Calculated properties

Task: estimate the HSE06 ΔSCF on r2SCAN+rVV10 geometries result for a surface O atom (bonded to Hf, and to Si of the adsorbate; accepting an H bond from O; level with the adsorbate-free surface's top heavy atom) beside the adsorbed product of the step O-Si(OEt)3* + H2O → O-Si(OH)(OEt)2* + EtOH (earlier: Si(OEt)4 binds at O-H and loses OEt as EtOH) on hydroxylated monoclinic HfO2(-111), with 2.3 terminal OH and 2.3 bridging OH per nm² (coverage 0.76 per nm²) (remark: its lab check passed, but had no case like this; the product may have lower forms).
Answer: binding energy Eb of the oxygen 1s level with respect to the vacuum level of the surface without adsorbates (calibrated to one measured line) 535.24 eV and ΔBE(O 1s) vs. the substrate peak 0.05 eV

Task: estimate the DFT-HSE06 result for the Li_Al–Sc_Al complex in wurtzite AlN (charge -1, spin 1/2, about Cs symmetry, nucleus: Li with 4 N at 1.95 to 2.29 Å, part of the defect, 2.29 Å from the atom with the most spin).
Answer: A(⁷Li) principal value (smallest in magnitude) -2.33 MHz, intermediate-magnitude principal value of the ⁷Li hyperfine tensor -10.0 MHz and A(⁷Li) principal value (largest in magnitude) -10.4 MHz

Task: estimate the r2SCAN with a full core hole result for an O atom (of a hydroxyl; neighbours Zn at 2.02 Å (which has 4 O), Ga at 2.03 Å (5 O), In at 2.30 Å (6 O); H at 0.971 Å; 0.97 Å from the defect) at interstitial H (charge +1; as a hydroxyl; nearest metals Ga at 2.4 Å, In at 2.5 Å, Ga at 2.5 Å, Zn at 2.6 Å and Ga at 2.9 Å) in amorphous indium gallium zinc oxide with an atomic ratio of In:Ga:Zn = 2:2:1 (broadening = 1 eV, energy calibrated to expt. ZnO peak) (remark: such values missed their lab check; a learned potential made the glass).
Answer: photon energy at which the O K-edge absorption cross section first reaches 0.25 Mb 534.11 eV, spectral centroid Ec of the oxygen K-edge absorption in the range 528 to 548 eV 539.35 eV, 1st peak energy in O K-XANES (of 4 peaks) 536.6 eV, O K-edge NEXAFS peak energy (2nd peak out of 4) 540.0 eV, O K-edge XANES peak position (peak 3 of 4) 543.4 eV and photon energy of the 4th of 4 absorption maxima at the oxygen K edge 547.1 eV

Q: What does r2SCAN + Landauer transport give for Zn_Ni substitution at the Σ3 (111)[1-10] STGB in CsCl-type NiAl (with 7.04 solute atoms per square nanometre) (remark: this method missed its lab check on pure metals' clean boundaries; may not be converged)?
A: The ΔγGB (specific resistance change from the clean GB) is 0.261 fΩ m², the specific resistance (resistance × area) is 0.960 fΩ m², the mean probability of electron backscattering at the interface is 50.9 % and the Landauer conductance per unit area is 0.5302 ×10¹⁵ S/m².

Q: What does rev-vdW-DF2 give for Hf(NH2)Br2* on Hf/N-terminated HfN(100) (remark: this method missed its lab check)?
A: The formation energy referenced to solid Hf and gas-phase HBr, NH3 and H2 is -5.95 eV.

Task: estimate the r2SCAN-D4/SMD//B3LYP-D4 result for the reaction between H3PO4 and Al(NH2)2(NH3)(NHAl(NH2)2(NH3)) forming P(O)(OH)2(OAl(NH2)2(NH3)) and Al(NH2)3(NH3) in aqueous solution (1 M undissociated species in pure water, implicit solvent only) (remark: checked against only a few measurements).
Answer: reaction Gibbs energy ΔrG at 25 °C -158.4 kJ mol⁻¹

Task: estimate the r2SCAN molecular dynamics result for the recoil ejection of Zr from the surface of rearranged bare m-ZrO2 (001) (kick along the outward normal to the Zr atom, which has 5 Zr-O bonds to the surface and lies 0.92 Å below the highest atom, 1.07 nm² cell at 0 K, one trajectory after a recoil of 12.57 eV, the departing fragment being the kicked atoms with any ligands that hung on them, less any that have broken away) (remark: may be off, as the trajectory didn't conserve energy well).
Answer: rise of the departing fragment at 110.25 fs 3.51 Å, rise of the departing fragment at 140.15 fs 4.05 Å, rise of the departing fragment at 174.64 fs 4.51 Å and rise of the departing fragment at 220.82 fs 5.02 Å

Q: What does PBEsol on r2SCAN geometries give for the recoil ejection of F from the surface of 1L MoS2 + 2.9 F nm⁻² (PKA: outermost F with 1 F–Mo bond to the surface, direction: outward normal, cell: 1.40 nm², temperature: 0 K) (remark: not checked against measurements)?
A: The energy required to fully detach neutral F without re-optimisation of any atomic positions is 5.43 eV.